First-principles data

At the LAK on r²SCAN geometries level, an H atom (neighbours Zn at 1.59 Å (which has 3 O), Zn at 1.77 Å (3 O); nearest O at 2.84 and 2.90 Å) at an O vacancy holding two H (charge 0; as two H on metals; the missing O was bonded to 1 Ga and 3 Zn; nearest metals Zn at 1.7 Å, Zn at 1.9 Å, Zn at 2.5 Å, Ga at 3.1 Å and In at 3.4 Å) in amorphous InGaZnO4 (remark: such values missed their lab check, which had only other elements; a learned potential made the glass) shows a quadrupole coupling C_Q of ²H of 0.053 MHz and a field-gradient asymmetry η of 0.64.